Calculations on tetragonal Al1 Pt1 Ru1 Ti1 (space group P4mm) with SevenNet-l3i5 (machine-learned potential) yield a V/N of 14.9 Å^3/atom.
Calculations on trigonal Au7 Bi3 In3 Sn2 (space group P3m1) (-1.5% (0001) biaxial strain) with PET-MAD-S 1.6 (machine-learned potential) yield a V/N of 24.5 Å^3/atom.
Calculations on orthorhombic K1 P3 Sn3 (space group Pnma) with PET-MAD-S 1.6 (machine-learned potential) yield a V/N of 29.3 Å^3/atom.
Calculations on tetragonal C1 Hf1 N2 Ti2 (space group I4/mmm) (-1.5% uniaxial deformation along [001]) with r2SCAN yield a V/N of 10.5 Å^3/atom.